Computed values

* YTi<sub>2</sub>O<sub>5</sub>F in Cm, #8: HSE06 hybrid DFT calculated E<sub>gap</sub> 4.98 eV